r2SCAN meta-GGA run on yttrium silicide (YSi₃) (space group #139) finished: magnetic moment per atom = 0.00 μB/atom